PET-OMat-S (machine-learned potential) run on TiNbC2 [P-6m2] finished: atomic volume = 11.3 A^3/atom
MACE-MPA-0 (machine-learned potential) run on LiNO3 (lithium nitrate) [R-3c] finished: atomic volume = 10.3 A^3/atom